DFT results

| compound | symmetry | case | theory | remark | result |
|---|---|---|---|---|---|
| alpha-quartz SiO2 | P3221 | Be on Si's site, net spin 1 μB at charge +1 and 0 μB at charge 0 | HISS | the same atoms are lower as another defect; the spin is unsure; such values missed their lab check | vertical emission energy for recombination of a conduction band electron with the defect in charge state +1 6.07 eV; vertical optical ionization energy, hole to the valence band, initial charge state +1 2.90 eV |
| Y-doped tetragonal (P42/nmc) HfO2 with Y on 6.25% of cation sites and compensating vacancies on 1.56% of O sites | - | in-plane lattice fixed to the polar phase's (001) plane at -3% biaxial strain, most stable orientation of this phase, one Hf30Y2O63 special quasirandom structure | r2SCAN+rVV10 | - | V per cation 32.33 Å3; mean of the two in-plane normal stresses (positive in tension) -9.9 GPa |
| 4H-carborundum | - | Pt on the Si site (Pt_Si), 4H phase, 1×10²⁰ defects/cm³ on Si h sites, -1 charge state, spin moment 3 μ_B each, excluding scattering by free carriers, isotropic average | PBEsol (partly with r2SCAN force constants) + T-matrix and Boltzmann transport | the same calculation in r2SCAN missed its lab check on dopants that give free carriers; the defect's scattering is probably a little low; leaves out scattering by the defect's spin or reorientation; from a small supercell, whose images affect the defect strongly | lattice thermal conductivity κ_L at 300 K including only the force-constant perturbation of the defect 261 W m⁻¹ K⁻¹ |
| bare Mo(110) slab | - | tricarbonyl(cycloheptatriene)molybdenum adsorbed on a full inhibitor layer of acetylacetone (enol) (bound by Hacac → C5H7O2* + ½ H2; 3.3 per nm²), cell footprint 1.54 nm², gas pressure set to 10 Pa | transition-state theory on optB88-vdW//r2SCAN+rVV10 | not checked against measurements; with estimated vibrations | log10 of the equilibrium fractional coverage by the intact molecule at 250 °C, ignoring reactions -7.1 |
| C on O's site near the interface of amorphous SiO2 on amorphous InGaZnO4 (model 2) | - | 4.0 Å into the amorphous InGaZnO4 from interface 1 | DFT-r2SCAN | one site in one model; one charge is only metastable; the glass itself may hold the carrier; includes a wider rearrangement of the stack; the same calculation in HSE06 missed its lab check | E_t − E_v (+1/0), a-InGaZnO4 1.57 eV |
| the reaction C2* → 2 C* on N/Ti-terminated TiN(100) | - | - | rev-vdW-DF2 | - | breaking C–C bond length in the transition state 2.05 angstrom; modulus of the imaginary harmonic frequency of the transition structure on a rigid slab 241 cm⁻¹; net charge on the adsorbate at the saddle point (Bader partitioning) -0.03 e; ZPE correction to E_a,fwd -0.04 eV |
| InGaZnO4 quenched into the amorphous state at 3 K ps⁻¹ | - | O atom (bonded to 1 In, 1 Ga and 2 Zn; 2.60 Å from the defect) at an O vacancy (charge 0; the missing O was bonded to 1 In, 1 Ga and 2 Zn; nearest metals Ga at 1.5 Å, Zn at 1.5 Å, In at 2.2 Å, Zn at 2.5 Å and Zn at 3.6 Å) | DFT-r2SCAN | not checked against measurements; a learned potential made the glass; with the core hole its sign may differ | initial-state O 1s binding energy relative to the average for oxygen in the defect-free film 0.50 eV; initial-state O 1s core-level binding energy shift relative to the same atom in the defect-free structure 0.10 eV |
| vacuum-separated HfO2 (110) slab containing 8 cation layers and constructed from the monoclinic structure (space group P21/c) | - | adsorbate-free | r2SCAN+rVV10 | not checked against measurements | surface stress σ_s parallel to the 5.25 Å side of the cell (+ tensile, − compressive) -2.43 N/m; tension-positive surface stress at right angles to the cell's 5.25 Å side 1.67 N/m; absolute shear surface stress along the 5.25 Å lattice vector 0.23 N/m |
| zirconium(IV) oxide | Pca21, No. 29 | Mo on the Zr site (Mo_Zr) | DFT-HSE06 | - | emission FWHM at 300 K for electron capture in charge state +1 0.70 eV |
| wurtzite Al0.67Sc0.33N(0001) sandwiched between short-circuited B-terminated TiB2(0001) electrodes | - | 8 cation planes thick, ordered alloy with zigzag chains of the rarer cation, AlB2-type TiB2 strained to fit the film, abrupt single-domain model, planes counted from the interface that the polarization points away from | r2SCAN+rVV10 | not checked against measurements; the electrode is strained by up to 6.8%; an electrode reconstructed | local density of states at the Fermi energy in cation plane 7 0.0072 per eV per cation; local density of states at the Fermi energy in cation plane 8 0.024 per eV per cation |
| isolated S⁰–Te⁰ atom pair | - | lowest-lying state found, measured from the free-atom dissociation limit | scalar-relativistic LDA | not checked against measurements | two-body interaction energy at 0.25 Å separation 8712.4 eV; two-body interaction energy at 0.3 Å separation 5814.5 eV; two-body interaction energy at 0.35 Å separation 3969.1 eV; two-body interaction energy at 0.45 Å separation 2017.6 eV; two-body interaction energy at 0.5 Å separation 1506.7 eV; two-body interaction energy at 0.6 Å separation 895.1 eV |
| Cl-covered RuAl(110) at a coverage of 12.0 Cl atoms/nm², starting from the clean surface | - | cell area 1.00 nm² | r2SCAN+rVV10 | a rebuilt layer, which a real surface needn't reach; r2SCAN+rVV10's magnetism here may be an artefact; this method missed its lab check on level shifts | work function (WF) 6.73 eV; change in surface work function compared with the surface before modification 1.90 eV |
| elemental silicon | Fd-3m, No. 227 | Bi_Si at the 30° Shockley partial, Burgers vector 1/6⟨112⟩, line along ⟨110⟩, glide plane (111), core structure: glide set, with its core atoms paired along the line, one defect per 15.4 Å of line | HSE06 on r2SCAN geometries | the same calculation in r2SCAN missed its lab check | defect–dislocation interaction energy at defect charge q = +1, with attraction counted as positive 0.32 eV |
| 4H-SiC (P63mc) doped with boron to 3.0×10²¹ cm⁻³ (6.25% of the silicon sites) | - | uncharged dopants in a regular array, each on a hexagonal site next to 4 carbon atoms, r2SCAN lattice as before doping, 3m symmetry at the dopant, SOC ignored | TASK on r2SCAN geometries | not checked against measurements; another form is close in energy, and other methods may prefer it | Fermi level depth below the valence band maximum (undoped host, rigid-band approximation, same hole concentration) 0.347 eV; N(E_F) of the undoped host with rigid bands at the same hole concentration 1.4e+22 per eV per cm³ |
| one K atom on free-standing monolayer 1H-MoS2 with a 21.8° tilt boundary of pentagons and heptagons, with Mo-Mo bonds | - | - | RPBE on r2SCAN+rVV10 geometries | the same calculation in r2SCAN+rVV10 missed its lab check | binding energy at the most stable site, relative to the free atom (positive = bound) 2.60 eV; energy of the transition state for crossing the sheet, with the free atom as zero 5.57 eV; energy of the most strongly bound site measured from the adatom state on the pristine sheet -1.38 eV; ΔE_TS for passing through the sheet (ref. adatom on pristine sheet) 6.79 eV |
| sinoite (disilicon dinitride oxide) | - | Co interstitial (Co_i) | DD-RSH-CAM | a lower state may be missing; a charge may not be stable; the carriers may be the host's own; this method missed its lab check | most positive stable charge state 3 e |
| the gas-phase ligand exchange MoH2Cp2 + AlCl3 → MoH2CpCl + AlCpCl2 | - | - | ωB97M-V//ωB97X-D3(BJ) | not checked against measurements | TS enthalpy at 298 K relative to separated reactants (singlet pathway, step 2 of 2) 95.6 kJ mol⁻¹ |
| amorphous In-Ga-Zn oxide (In:Ga:Zn = 3:1:2) | - | O atom (bonded to 4 In at 2.11 to 2.30 Å), defect-free, quenched sample 5 | LAK on r2SCAN geometries | such values missed their lab check; a learned potential made the glass | ¹⁷O QCC (C_Q) -2.82 MHz |
| titanium monosilicide(111) | Pnma, No. 62 | outer planes as cut: Si/Si/Ti/Si at depths of 0.0/0.3/1.0/1.1 Å, axes: 6.5 × 3.6 × 5.0 Å | RPBE//rev-vdW-DF2 | not checked against measurements | γ_surf (at mid-range chemical potentials) 1.63 J m⁻² |
| Te substituting for Cu at the Σ5 (210)[001] symmetric tilt grain boundary in fcc Cu | - | one Te atom per 0.14 nm² of boundary, pulled along its normal at 0 K with the lateral lattice held, 30-site bicrystal 3.6 Å across at its narrowest with boundaries 12 Å apart | DFT-r2SCAN | not checked against measurements | last normal stress before it first gives way 6.8 GPa |
| non-crystalline Ga-Zn oxide of metal composition Ga:Zn = 1:1 | - | Zn atom (bonded to 4 O; 3.74 Å from the defect) at an O vacancy holding one H (charge +1; as H on metal; the missing O was bonded to 1 Ga and 3 Zn; nearest metals Zn at 1.7 Å, Zn at 1.8 Å, Zn at 2.6 Å, Ga at 3.2 Å and Ga at 3.2 Å) | LAK on r2SCAN geometries | such values missed their lab check; a learned potential made the glass; includes a lasting rearrangement of the glass; the sign means little, as η is near 1 | electric quadrupole interaction constant C_Q(⁶⁷Zn) -27.8 MHz |
| aqueous conversion of [RuO3(OH)2]²⁻ (trigonal bipyramidal, triplet) to [RuO4]²⁻ (tetrahedral, triplet) | - | water in the balanced reaction taken as liquid | PBE0-D3(BJ)/SMD//B3LYP-D4 with no outer waters | not checked against measurements | standard Gibbs energy change at 25 °C 10.6 kJ mol⁻¹ |
| interstitial N at the Σ3 (111)[1-10] symmetric tilt grain boundary in fluorite NiSi2 | - | one solute atom per 0.88 nm² | DFT-PBEsol | not checked against measurements | Rice-Wang change in work of separation per solute atom, solute left in its as-cleaved position (negative if embrittling) 0.09 eV |
| 2H-WS2:V (P63/mmc, 12.5% W-site substitution, [V] = 2.3×10²¹ cm⁻³) | - | layered bulk, neutral dopants in a periodic supercell, undoped r2SCAN+rVV10 lattice parameters, without SOC | r2SCAN on r2SCAN+rVV10 geometries | not checked against measurements | free-hole count per dopant 1 |